{"compound": "bare Si(001)-(2×1) surface, biaxial strain −1.5%", "system": "reaction SiHCl3(g) → SiHCl2* + Cl* (dissociative adsorption; the two halves go to the two atoms of one dimer) at whichever two nearby dimer atoms give the lowest path (bare Si and bare Si), lateral cell area of 2.29 nm²", "method": "r2SCAN+rVV10", "d(Si–Si) at the TS (bond formed) [Å]": 3.02, "transition-state interatomic distance of the Cl–Si bond made in the reaction [Å]": 2.39, "transition-state interatomic distance of the Si–Cl bond broken in the reaction [Å]": 2.17, "lower bound on the imaginary frequency of the transition state [1/cm]": 87}
{"compound": "dissociation of adsorbed SiF2I into adsorbed SiFI and adsorbed F on the Si-terminated (021) surface of C49-TiSi2 (indexed with a < c < b)", "method": "r2SCAN+rVV10//rev-vdW-DF2", "remark": "the same calculation in rev-vdW-DF2 missed its lab check; a pose with a barely broken bond is lower", "activation energy from the adsorbed reactant [eV]": 0.82}
{"compound": "adsorbate-free hexagonal La2O3(0001)", "system": "Hf atom (in Cl3Hf; bonded to 3 Cl, and to 2 O of the surface) of the adsorbed product of the step HfCl4 → HfCl3* + Cl*, surface concentration Γ = 0.83 nm⁻²", "method": "HSE06 ΔSCF on r2SCAN+rVV10 geometries", "remark": "its lab check passed, but had no case like this; its calibration, in a metal, may not carry over; the product may have lower forms; a little less sure, as it converged slowly; less sure for a transition metal in a compound", "hafnium 4f7/2 ionisation energy referred to the adsorbate-free surface's vacuum level after calibration against a single measured line [eV]": 20.85}
{"compound": "the reaction SiO* → O* + Si* on Si-terminated CoSi2(111)", "method": "RPBE//rev-vdW-DF2", "activation energy from the adsorbed reactant [eV]": 1.04, "TS energy vs. gas-phase reactant [eV]": -0.88}
{"compound": "the gas-phase ion-pair formation e⁻ + Rh(PH3) → Rh⁻ + PH3⁺ + e⁻", "method": "PBE0-D3(BJ)//ωB97X-D3(BJ)", "remark": "not checked against measurements; an atom's spin-orbit lowering may be too small", "thermochemical reaction threshold ΔE(0 K) [eV]": 10.61}
{"compound": "step MoF6* + H* → MoF5* + HF* on Mo5Si3(110) with Si termination", "method": "RPBE//rev-vdW-DF2", "remark": "a much lower path may exist; DFT didn't follow the whole path", "activation energy relative to the separately adsorbed reactants [eV]": 2.02}
{"compound": "aqueous Si-O scission with HF as the etching species (Si(OSiH3)F2-OSiH3 cluster for SiO2)", "system": "2 additional explicit H₂O, etchant at 1 mol L⁻¹, associative reaction path", "method": "DLPNO-CCSD(T)/CBS//B3LYP-D4 plus ωB97M-V/SMD solvation", "remark": "this method missed its lab check; rough, as its top isn't a saddle", "activation free energy at 25 °C (largest rise from the reactants or any earlier minimum) [kJ/mol]": 54.9, "log10 of the Eyring rate constant per bond (s⁻¹) at 25 °C and 1 M etchant": 3.2}
{"compound": "4H-carborundum", "system": "Br replacing C, 4H, hexagonal C site, charge state +3", "method": "HSE06 (partly with r2SCAN force constants) + T-matrix", "remark": "not checked against measurements; the defect's scattering is probably a little low; a weak resonance can come from the cell's size; from a small supercell, whose images affect the defect strongly", "resonance frequency for phonon scattering [THz]": 5.0}
{"compound": "Ca2InN", "space_group": "Cmcm, no. 63", "system": "DFT-r2SCAN optimised structure, a_0 < c_0 < b_0", "method": "HSE06", "specific Sharvin conductance, (001) plane [×10¹⁵ S/m²]": 0.197, "specific Sharvin conductance, (100) plane [×10¹⁵ S/m²]": 0.298, "specific Sharvin conductance, (010) plane [×10¹⁵ S/m²]": 0.0244, "specific Sharvin conductance, (110) plane [×10¹⁵ S/m²]": 0.294, "specific Sharvin conductance, (101) plane [×10¹⁵ S/m²]": 0.282, "specific Sharvin conductance, (011) plane [×10¹⁵ S/m²]": 0.192}
{"compound": "wurtzite AlN alloyed with Zn and Si at 16.7% and 16.7% of the cation sites, respectively", "system": "(0001) film, -3% epitaxial strain, one Al32Zn8Si8N48 SQS supercell, single-domain state", "method": "r2SCAN+rVV10", "e33^clamped-ion [C m⁻²]": -0.68, "relaxed-ion minus clamped-ion piezoelectric constant e33 [C m⁻²]": 1.43, "elastic constant C33 without internal-strain relaxation [GPa]": 558}
{"compound": "amorphous InGaZnO4 of low density (5.53 g/cm³)", "system": "Zn atom (with a share of the trapped electrons; neighbours O at 1.94, 1.98 and 2.13 Å; nearest metal In at 2.52 Å; 2.7 Å from the defect) at an O vacancy holding one H (charge -1; as H on metal; the missing O was bonded to 1 In, 2 Ga and 1 Zn; nearest metals Ga at 1.8 Å, In at 2.5 Å, Ga at 2.5 Å, Zn at 2.7 Å and Zn at 2.9 Å)", "method": "r2SCAN ΔSCF", "remark": "not checked against measurements; a learned potential made the glass; it may ionize in a larger cell; metals trap two of the electrons, and in HSE06 such forms are almost never as stable as charge +1; includes a lasting rearrangement of the glass; without the cell's charged background, about 0.2 eV higher per unit of positive charge", "ΔBE(Zn 2p) relative to the Zn mean in the defect-free film [eV]": -0.45}
{"compound": "amorphous In-Ga-Zn oxide (In:Ga:Zn = 3:1:2)", "system": "O atom (bonded to 1 In and 2 Ga; 3.50 Å from the defect) at an O vacancy (charge 0; the missing O was bonded to 2 In and 1 Ga; nearest metals In at 1.7 Å, In at 1.9 Å, Ga at 2.3 Å, In at 3.3 Å and In at 3.7 Å)", "method": "r²SCAN", "remark": "not checked against measurements; a learned potential made the glass; it may ionize in a larger cell; with the core hole its sign may differ", "initial-state ΔBE(O 1s) vs. the O mean in the defect-free film [eV]": 0.54, "initial-state chemical shift of the O 1s XPS binding energy from the same atom's defect-free value [eV]": -0.01}
{"compound": "substitutional C on one Si site 0.5 Å below the Si-terminated (112) surface of tetragonal WSi2", "system": "C shifts off the site during geometry optimization", "method": "r2SCAN+rVV10 on rescaled rev-vdW-DF2 geometries", "remark": "the same calculation in rev-vdW-DF2 missed its lab check on pure metals", "energy cost of replacing one silicon atom by carbon, relative to gaseous CH4 less 2 H2 and to solid silicon [eV]": 3.41, "energy of the impurity at this site relative to the same kind of site 4.4 Å deep (negative means more stable here) [eV]": -1.49}
{"compound": "amorphous indium gallium zinc oxide with an atomic ratio of In:Ga:Zn = 1:3:2", "system": "Ga atom (bonded to 5 O; 3.83 Å from the defect) at interstitial H (charge -1; as H on metal; nearest metals Zn at 1.9 Å, In at 1.9 Å, Ga at 2.6 Å, In at 2.8 Å and Zn at 2.8 Å)", "method": "r²SCAN", "remark": "such values missed their lab check; a learned potential made the glass; usually not the lowest form at this charge; includes a lasting rearrangement of the glass; the sign means little, as η is near 1", "⁷¹Ga quadrupolar coupling constant C_Q [MHz]": 20.2, "quadrupole asymmetry parameter η": 0.94}
{"compound": "alpha-quartz silicon(IV) oxide", "space_group": "P3_221, no. 154", "system": "F replacing O neighboring a vacant O site, charge 0, C1 symmetry, local vibrational mode: the only one, mainly a stretch of Si-F, in a phonon gap", "method": "r²SCAN", "remark": "may lie within the host's longitudinal optical band", "kinetic energy distribution (KED) fraction for the F atom in the defect": 0.47, "fraction of the mode's kinetic energy on a Si atom 1.59 Å from the defect's F atom": 0.44, "inclination to the c axis of the motion of the fluorine atom in the defect [°]": 42}
{"compound": "gas-phase dissociation InMe2(vinyl) → InMe(vinyl) + CH3", "method": "PBE0-D3(BJ)//ωB97X-D3(BJ)", "remark": "not checked against measurements", "BDE(0 K) [eV]": 2.62}
{"compound": "β-Si3N4(0001) with 6.0 NH2 and 6.0 NH per nm²", "system": "reaction N-Ta(NtBu)(NEt2)2* + NH3 → N-Ta(NtBu)(NH2)(NEt2)* + HNEt2 (co-reactant's ligand exchange; following N-H* + Ta(NtBu)(NEt2)3 → N-Ta(NtBu)(NEt2)2* + HNEt2; the grafted Ta is bonded to one NH of the surface), 1.50 nm² cell", "method": "transition-state theory on HSE06-D3(BJ)//r2SCAN+rVV10", "remark": "r2SCAN+rVV10 missed its lab check on barriers", "base-10 logarithm of the rate constant (s⁻¹) at 300 °C, with the adsorbed state as the initial state": 5.1, "base-10 logarithm of the rate constant (s⁻¹) at 400 °C, with the adsorbed state as the initial state": 6.4}
{"compound": "gallium monophosphide", "system": "F interstitial defect, 1E20 defects/cc, defect charge -1, free-carrier scattering off", "method": "r2SCAN + T-matrix and Boltzmann transport", "remark": "this method missed its lab check on dopants that give free carriers; the defect's scattering is probably a little low", "κ_lat at 300 K with defect-induced IFC changes alone (defect mass set to zero) [W/(m K)]": 48.3}
{"compound": "the gas-phase reaction YCp2(SiH3) → YCp2 + SiH3", "method": "a collision-limit estimate on CCSD(T)//PBE0-D3(BJ)", "remark": "not checked against measurements; the program warned about an electronic state", "maximum possible log10 k∞ at 200 °C, k∞ in s⁻¹": -13.2, "maximum possible log10 k∞ at 300 °C, k∞ in s⁻¹": -7.9, "maximum possible log10 k∞ at 400 °C, k∞ in s⁻¹": -4.1}
{"compound": "freestanding HfO2 membrane with (101) faces and 8 cation layers, derived from the polar oIII polymorph (Pca2_1)", "system": "polar c axis, NH2⁻ groups added to the positive face and H⁺ ions to the negative face, 1 of each per 36 Å² surface cell", "method": "r2SCAN+rVV10", "remark": "not checked against measurements", "surface stress along the 5.01 Å cell edge (tensile positive) [N/m]": 0.12, "surface stress perpendicular to the 5.01 Å cell edge (tensile positive) [N/m]": 5.16, "magnitude of the shear component of the surface stress along the 5.01 Å axis [N/m]": 1.20}
{"compound": "m-phase (P21/c) ZrO2(001) capacitor with W(110) top and bottom electrodes shorted together", "system": "8 cation planes thick, clamped to the polar phase's lattice, twofold axis a along the polar phase's long axis, bcc W strained to fit the film, abrupt single-domain model", "method": "LDA on r2SCAN+rVV10 geometries", "remark": "not checked against measurements", "abs(E_z) in the film [MV/cm]": 0.0}
{"compound": "wurtzite Al0.67Sc0.33N with substitutional Ti (2.08% of cations) and substitutional C (2.08% of anions)", "system": "stress-free, Al31Sc16TiCN47 SQS supercell, one configuration", "method": "LDA", "piezoelectrically stiffened longitudinal sound velocity along the c axis [km s⁻¹]": 8.43}
{"compound": "aluminium antimonide", "system": "Sn replacing Sb", "method": "HSE06", "remark": "may be too deep; a lower state may be missing; not checked against measurements", "ZPL (e⁻ capture at q = 0) [eV]": 1.54, "d_FC (electron capture, initial charge state 0) [eV]": 0.19, "mean phonon energy ħω for electron capture at q = 0 [meV]": 35, "HR factor S, lower limit (e⁻ capture, charge state 0)": 5.4, "classical ΔE_b for nonradiative electron capture at charge 0 [eV]": 2.45, "E_em (radiative e⁻ capture, initial charge 0) [eV]": 1.35}
{"compound": "freestanding ZrO2 membrane with (001) faces and 6 cation layers, derived from the polar oIII polymorph (Pca2_1)", "system": "polarization along c, 1 Cl⁻ adsorbed on the positive surface and 1 H⁺ on the negative surface per 27 Å² cell", "method": "r2SCAN+rVV10", "remark": "not checked against measurements", "surface energy γ (mean of both faces, relative to the crystal and free HCl at 0 K) [J m⁻²]": 1.29, "energy with respect to the bulk monoclinic (P21/c) phase and isolated HCl at 0 K [meV per cation]": 391.9, "relative energy of the parent bulk polymorph, referenced to bulk monoclinic P21/c [meV per cation]": 34.8}
{"compound": "ZrGeTe", "space_group": "P4/nmm, no. 129", "system": "r2SCAN-optimized geometry", "method": "r2SCAN + spin-orbit coupling + Boltzmann transport with a constant mean free path", "remark": "the same calculation in r2SCAN missed its lab check; so anisotropic that a polycrystal's value can lie far from the mean", "apparent charge-carrier density from the modulus of the mean Hall constant at 295 K [×10²² cm⁻³]": 0.453, "Hall-effect mobility at 295 K per nm of carrier mean free path [cm²/(V s)]": 4.30}
{"compound": "adsorbed SiCl2N(C(CH3)(NCH3))(CH3) on δ-Ni2Si(100) (Ni termination, lattice parameters b < a < c)", "method": "rev-vdW-DF2", "shortest N–Ni bond length between adsorbate and surface [Å]": 1.94, "shortest Si–Ni bond length between adsorbate and surface [Å]": 2.23, "shortest bond from adsorbate Si to surface Si [Å]": 2.91, "shortest Cl–Ni bond length between adsorbate and surface [Å]": 2.30, "length of the longest C-N bond within the adsorbed species [Å]": 1.48, "intra-adsorbate C–C bond length [Å]": 1.51}
{"compound": "zinc-blende GaAs", "space_group": "F-43m", "system": "vacancy of Ga, charge -1, spin 1, about C3v symmetry, nucleus: As with 4 Ga at 2.45 to 2.48 Å, 4.13 Å from the atom with the most spin, mean of 6 alike", "method": "HSE06", "remark": "probably depends on the cell's size", "arsenic-75 quadrupolar coupling constant C_Q [MHz]": 13.3, "η": 0.75, "spin-up minus spin-down electron count in the atom's Voronoi cell [electrons]": 0.043, "l = 0 projected spin population in the atom's PAW sphere [electrons]": 0.001, "p contribution to the site's PAW-sphere spin magnetisation [electrons]": 0.025}
{"compound": "a-MoO3 with 4.1 OH/nm² (Mo native oxide model)", "system": "reaction O-H* + Ru(tmm)(CO)3 → O-Ru(CO)3(tmm·H)* (Ru(tmm)(CO)3 = tricarbonyl(trimethylenemethane)ruthenium) at a full inhibitor layer of 3-hexyne (bound by hexyne + H* → C6H11*; 2.7 per nm²), less one molecule per cell,, surface cell area 1.46 nm², p = 10 Pa", "method": "transition-state theory on rev-vdW-DF2//r2SCAN+rVV10", "remark": "not checked against measurements; a surface atom is drawn up, over an unknown barrier; an unconfirmed saddle; one patch of a glass that a learned potential made; with estimated vibrations", "Arrhenius activation energy of the reaction from the adsorbed state at 250 °C [eV]": 1.57, "common logarithm of the forward reaction rate coefficient (per second, from the adsorbed state) at 250 °C": -2.5, "log10 of the rate constant of the reverse reaction in s⁻¹ at 250 °C": 1.9, "log10(forward TOF / s⁻¹) at 250 °C, without the back reaction": -10.1}
{"compound": "Ti2AlC", "space_group": "P6_3/mmc, no. 194", "system": "H hopping between interstitial positions, without tunneling correction, fastest direction, parallel to the (001) plane", "method": "RPBE + harmonic transition-state theory on rescaled r2SCAN geometries and vibrations", "remark": "not checked against measurements", "log10 diffusivity (m²/s, T = 100 °C)": -10.5, "log10 diffusivity (m²/s, T = 400 °C)": -8.7, "log10 diffusivity (m²/s, T = 800 °C)": -7.8, "Arrhenius activation energy E_a of diffusion at 400 °C [eV]": 0.30, "log₁₀ of the diffusivity prefactor in m²/s at 400 °C": -6.4}
{"compound": "an O vacancy holding two H in amorphous In-Ga-Zn oxide (In:Ga:Zn = 2:3:1)", "system": "mean over sites", "method": "r2SCAN + transition-state theory", "remark": "a learned potential made the glass; not checked against measurements; in r2SCAN it would probably ionise first at some sites", "lg(k/s⁻¹) for the lowest-barrier H jump from metal to metal at 100 °C in charge state 0": -1.5, "lg(k/s⁻¹) for the lowest-barrier H jump from metal to metal at 250 °C in charge state 0": 2.6, "lg(k/s⁻¹) for the lowest-barrier H jump from metal to metal at 400 °C in charge state 0": 4.9}
{"compound": "Heusler LuPd2Sn", "system": "r2SCAN-optimized geometry", "method": "r²SCAN", "specific Sharvin conductance, (001) plane [×10¹⁵ S/m²]": 0.518, "specific Sharvin conductance, (110) plane [×10¹⁵ S/m²]": 0.548, "specific Sharvin conductance, (111) plane [×10¹⁵ S/m²]": 0.560}
{"compound": "clean Si0.25Ge0.75(001)-(2×1) at the in-plane lattice constant of Si (−3.0% strain)", "system": "reaction SiH4(g) → SiH3* + H* (dissociative adsorption) at the two atoms of one dimer (bare Si and bare Si), lateral cell area of 2.36 nm²", "method": "rev-vdW-DF2//r2SCAN+rVV10", "remark": "r2SCAN+rVV10 missed its lab check on barriers; one random arrangement of the alloy", "activation barrier relative to the adsorbed state [eV]": 0.38, "energy of the transition state above the separated reactants [eV]": 0.09, "backward reaction barrier [eV]": 1.98, "overall barrier height, largest energy difference between any state and a later, higher one [eV]": 0.38}